Computed values

Q: What does r2SCAN on HSE06 geometries give for the (Al_{Zr} + H_{i}) complex in baddeleyite (ZrO2) (charge -1, spin 1/2, about C1 symmetry, nucleus: Zr with 7 O at 2.08 to 2.41 Å, with the most spin) (remark: hardly checked against measurements for such a metal; this charge is never the stable one; the orbital term is left out, and may be large; the isotropic part lacks core polarization; in a test radical the isotropic part was over 25% off the all-electron value)?
A: The axial hyperfine parameter b of ⁹¹Zr (defined by A∥ = a + 2b) is -8.12 MHz.

Q: What does PBEsol on HSE06 geometries give for Rh on Hf's site in HfZrO4 (Pc) (polar orthorhombic phase, Hf and Zr in alternate (001) planes, charge 0, spin 1/2, about C1 symmetry, nucleus: Zr with 7 O at 2.08 to 2.30 Å, 3.65 Å from the atom with the most spin) (remark: hardly checked against measurements for such a metal; the isotropic part lacks core polarization)?
A: The axial hyperfine parameter b of ⁹¹Zr (defined by A∥ = a + 2b) is -1.83 MHz.